First-principles data

Rb2PtI4 in #123 was studied in r2SCAN+rVV10, where its density equals 4.72 g/cm³, its energy above competing phases equals 46 meV/atom and its cohesive energy equals 2.97 eV/atom.